[WC] (101)-oriented La₄PdZn surface (P4/mcc), thickness t = 4.7 Å (remark: doubtful: it includes the strain energy of another functional's geometry): surface energy = 1.03 J/m2
[DFT-PBEsol] AgZnGaTe3 (Cm), (010) surface, 4.3 Å film: surface energy = 0.26 J/m2
[DFT-HSE06] (110)-oriented Nb₃IrPt₂ surface (P4/mmm), thickness t = 4.0 Å (remark: doubtful: it includes the strain energy of another functional's geometry): surface energy = 2.67 J/m2
[SCAN+rVV10] (100)-oriented LaPtAuSi₂ surface (P4/nmm), thickness t = 6.5 Å (remark: doubtful: it includes the strain energy of another functional's geometry): surface energy = 1.61 J/m2
[LAK] Ag2ClBr (Fmm2), (010) surface, 11.8 Å film (remark: doubtful: it includes the strain energy of another functional's geometry): surface energy = 0.13 J/m2
[PET-OMat-S (machine-learned potential)] (101)-oriented WPt₃Cu₂ surface (P4/mmm), thickness t = 10.7 Å: surface energy = 1.99 J/m2
[BEEF-vdW] (100)-oriented ordered Cd₀.₆Zn₀.₄Se₀.₂Te₀.₈ surface (I4̄m2), thickness t = 4.4 Å (remark: doubtful: it includes the strain energy of another functional's geometry): surface energy = 0.21 J/m2
[DFT-PBEsol] (101̄0)-oriented Ti₃Rh₄Au surface (R3̄m), thickness t = 5.0 Å: surface energy = 2.13 J/m2
[r²SCAN+rVV10] (101)-oriented Ruddlesden-Popper Sr₃Fe₂O₆ surface, thickness t = 7.5 Å (remark: not the ground state): surface energy = 1.04 J/m2
[DFT-HSE06] (100)-oriented HfSi₂C₃ surface (Imm2), thickness t = 4.8 Å: surface energy = 2.30 J/m2
[DFT-PBEsol] (0001)-oriented TaRu₃ surface (R3̄m), thickness t = 8.8 Å: surface energy = 2.56 J/m2
[DFT-HSE06] (100)-oriented Ru₃Co₃Ni₂Al₄ surface (P2/m), thickness t = 12.1 Å (remark: doubtful: it includes the strain energy of another functional's geometry): surface energy = 2.04 J/m2
[PET-OMat-S (machine-learned potential)] (110)-oriented TiFeCuAl surface (F4̄3m), thickness t = 8.3 Å: surface energy = 1.80 J/m2
[r²SCAN+SOC] (101)-oriented TaCu₅ surface (P4/mmm), thickness t = 7.8 Å (remark: doubtful: it includes the strain energy of another functional's geometry): surface energy = 2.03 J/m2
[PET-OMat-S (machine-learned potential)] (101̄0)-oriented Ni₃Cu₅In₄ surface (P3̄m1), thickness t = 7.4 Å: surface energy = 1.08 J/m2
[PET-OMat-S (machine-learned potential)] HfNb2VN4 (P3m1), (11-20) surface, 5.9 Å film: surface energy = 2.00 J/m2
[SevenNet-l3i5 (machine-learned potential)] Nb2V2CN3 (P3m1), (11-20) surface, 7.2 Å film: surface energy = 2.10 J/m2
[r²SCAN+SOC] (112̄0)-oriented ScInSe₂ surface (R3m), thickness t = 3.8 Å (remark: doubtful: it includes the strain energy of another functional's geometry): surface energy = 0.37 J/m2
[DFT-PBEsol] CaSc4Zn5 (P4/mmm), (110) surface, 4.7 Å film: surface energy = 1.30 J/m2
[HSE12s] (111)-oriented Sc₂Ir₆B surface (Fm3̄m), thickness t = 4.6 Å (remark: doubtful: it includes the strain energy of another functional's geometry): surface energy = 2.61 J/m2
[DFT (LDA)] (110)-oriented U₂PtC₂ surface (I4/mmm), thickness t = 4.9 Å: surface energy = 1.76 J/m2
[DFT-PBEsol] (110)-oriented AuNiSb surface (F4̄3m), thickness t = 6.4 Å: surface energy = 1.03 J/m2
[SCAN+rVV10] Be2SnSiP4 (I-4), (100) surface, 7.8 Å film (remark: doubtful: it includes the strain energy of another functional's geometry): surface energy = 1.37 J/m2
[DFT-HSE06] (101̄0)-oriented Mn₂Ga₂Ge surface (P3̄m1), thickness t = 3.5 Å (remark: doubtful: it includes the strain energy of another functional's geometry): surface energy = 0.86 J/m2